Simulation summary

Zr₂TiSiO₈ (C222) / HLE17 (remark: doubtful) / harmonic mean of the directional hole effective masses 3.261 m_0
YAlO₃ (yttrium monoaluminate) (R-3) / DFT (r2SCAN) (remark: doubtful) / harmonic mean of the directional hole effective masses 1.707 m_0
Cd₂Mg₂STe₃ (P3m1) / DFT (PBEsol) / harmonic mean of the directional hole effective masses 0.295 m_0 / Voigt–Reuss–Hill shear modulus 13.08 GPa / polycrystalline Young's modulus (Hill) 35.48 GPa / single-crystal elastic constant C11 60.04 GPa / single-crystal elastic constant C12 33.69 GPa
SeAsPO₆F₂ (P3) / DFT (LDA) / harmonic mean of the directional hole effective masses 3.028 m_0
Pb₂SnF₈ (C2/m) / DFT (PBEsol) (remark: doubtful) / harmonic mean of the directional hole effective masses 2.045 m_0
ZnCdSi₂As₄ (I-4) / DFT (PBEsol) / harmonic mean of the directional hole effective masses 0.152 m_0 / Voigt–Reuss–Hill shear modulus 37.52 GPa / polycrystalline Young's modulus (Hill) 95.68 GPa / single-crystal elastic constant C11 107.1 GPa / single-crystal elastic constant C12 51.74 GPa
HgSbOSe (C2) / WC / harmonic mean of the directional hole effective masses 0.621 m_0
RbKO (F-43m) / vdW-DF-cx (remark: doubtful) / harmonic mean of the directional hole effective masses 3.056 m_0
CsLiSeO₄ (F-43m) / r²SCAN+D4 (remark: doubtful) / harmonic mean of the directional hole effective masses 2.756 m_0
KICl₂ (potassium iododichloride) (P6₃/mmc) / SCAN+rVV10 / harmonic mean of the directional hole effective masses 2.029 m_0
Be₃Zn₃Se₅Te (P3m1) / DFT (r2SCAN) / harmonic mean of the directional hole effective masses 0.332 m_0
BaAl₂Ge₂O₈ (P-3) / mTASK (remark: doubtful) / harmonic mean of the directional hole effective masses 7.709 m_0
InGaAl₄N₃P₃ (Cm) / DFT (r2SCAN) / harmonic mean of the directional hole effective masses 0.477 m_0 / largest normal-mode wavenumber at the simulation cell's Brillouin-zone center 702.5 cm-1 / alloy formation enthalpy from the Cm parent compounds Ga₂Al₄N₃P₃ and In₂Al₄N₃P₃ -3.425 meV/atom
InGaS2 (Cm) / DFT (LDA) / harmonic mean of the directional hole effective masses 0.338 m_0
Ba₂ScAsO₆ (Fm-3m) / DFT (r2SCAN) (remark: doubtful) / harmonic mean of the directional hole effective masses 1.310 m_0
Mg5SSe4 (R3m) / LAK / harmonic mean of the directional hole effective masses 0.769 m_0